Calculated properties

compound  space group  theory  theoretical energy gap [eV]
hexagonal Al6NiCo3W6  P-6, #174  HSE06  0.00